Formula, Space group, Case, Theory, Calculated bandgap energy [eV], experiment
Ti3SiO8, C2/m, "+2% biaxial strain in the (001) plane, other dimensions held", HSEsol, 2.83, -
ordered Sc0.5In0.5N, "P4/mmm, #123", -, HSEsol, 1.34, -
wurtzite MgTe, -, -, GW (G0W0@LDA), 3.42, "band gap = 3.49 eV (β, wurtzite, direct)"
ordered Ba0.5Sr0.5ZrO3, "P4/mmm, #123", +0.75% isotropic strain within the (001) plane, HSE06@PBE, 5.07, -